r2SCANh predicts that Ba3Sm4O9 (R-3c) (remark: 4f moments left out) has a magnetization M of 0.00 Bohr magnetons per atom.
r²SCAN gives LaZr3N5 (P-6m2) a magnetization M of 0.00 Bohr magnetons per atom.
r2SCAN+rVV10 gives CrVTe4 (P21/c) a maximum on-site magnetic moment of 3.08 μB, a μ0M of 0.00 T and a magnetic energy difference ΔE = E_other − EFM (lowest-energy other order) of -20 meV per magnetic atom.
Experiment gives V2O3 (α-Al2O3 type (trigonal), R-3c) a shear modulus of 81.2 GPa (single crystal, 298 K, Hill average, ultrasonic pulse). r2SCAN+U gives V2O3 (C2/c) a modulus of rigidity (G) of 98 GPa and a Young's modulus of elasticity of 255 GPa.